Calculations on Mg₆SeSTe₄ (No. 12) with PET-MAD-S 1.6 (machine-learned potential) yield a B_0 of 52 GPa.
With MACE-MPA-0 (machine-learned potential), we obtain for ZrSnGeSiO8 (Imm2) a B_0 of 187 GPa.
Calculations on intermetallic Ag₃CuAu₂In₂ (No. 25) with PET-OMat-S (machine-learned potential) yield a B_0 of 69 GPa.
Calculations on Al₄Sb₂AsP (No. 111) with PBE yield a B_0 of 60 GPa.
With PBEsol, we obtain for the magnesium aluminum silicide Mg₃AlSi₈ (No. 166) a B_0 of 69 GPa.
Calculations on Cd₅ZnSe₃Te₃ (No. 8) with SevenNet-l3i5 (machine-learned potential) yield a B_0 of 39 GPa.
With PET-OMAD-S (machine-learned potential), we obtain for SnGe₂SeTe₂ (No. 156) a B_0 of 40 GPa.
Calculations on B3As2N (Cmc21) with GFN1-xTB (tight binding) yield a B_0 of 206 GPa.
As measured, TiC (Fm-3m) has a bulk modulus of 242 GPa (rock-salt). Calculations on rocksalt titanium carbide with PBEsol yield a B_0 of 268 GPa.
Calculations on intermetallic Co₂Ni₃ (No. 71) with PET-OMat-S (machine-learned potential) yield a B_0 of 186 GPa.
Calculations on In₂Ga₂SbP₃ (No. 35) with MACE-MPA-0 (machine-learned potential) yield a B_0 of 62 GPa.
With EAM (force field), we obtain for intermetallic NiCu₆ (No. 12) a B_0 of 146 GPa.
Experimentally, ScAlO3 (orthorhombic perovskite, Pnma) has a bulk modulus of 218 GPa (298 K). Calculations on ScAlO3 (R3c) with PBE yield a B_0 of 178 GPa.
With PBE, we obtain for YbMg₂SbBi (No. 156) a B_0 of 39 GPa.
With rigid-ion Morse (force field), we obtain for SnGeSi2O8 (P1) a B_0 of 3 GPa.
With PBEsol, we obtain for intermetallic LiMg₃ (No. 225) a B_0 of 32 GPa.